First-principles data

tetragonal Ag2ZnSnS4 in I-42m, tetragonal
functional: PET-OMAD-S (machine-learned potential)
lowest optical-branch frequency at the BZ center (negative for an imaginary mode): 50.70 cm^-1

monoclinic Zr2VTiSi4 in Pm, monoclinic
functional: GGA-PBEsol
bulk modulus K: 157 GPa

CaC2-type BaO2, -0.75% strain applied along the [001] axis
functional: GGA-PBEsol
total (electronic + ionic) dielectric constant: 16.0
experimental value: unstrained BaO2 (C11, I4/mmm): static permittivity = 10.7 (at 2 MHz)

Ba2AgO2I in R-3m
functional: GGA-PBEsol
mean long-wavelength refractive index: 2.055
optical anisotropy Δn (n_e − n_o): -0.008